First-principles data

| Compound | Symmetry | Functional | Average Bader volume of Li [Å³] | Average Bader volume of Zn [Å³] | Average Bader volume of In [Å³] | Average Bader volume of Cl [Å³] |
|---|---|---|---|---|---|---|
| LiZnInCl6 | P-31c | r2SCAN | 4.1 | 10.3 | 13.5 | 28.9 |